r2SCAN meta-GGA predicts that AlRhZrO5 in P-1 has a calculated direct band gap of 1.97 eV.

r2SCAN meta-GGA predicts that ScW7 in Im-3m has a total magnetic moment per atom of 0.00 μB/atom.

r²SCAN+U+rVV10 predicts that NiSiO3 in P-62m (NSP calculation) has a volumetric mass density of 3.49 g/cm³.

r2SCAN meta-GGA predicts that Mg2Zn2SiN4 in Cmcm has an enthalpy of formation of -0.71 eV atom⁻¹.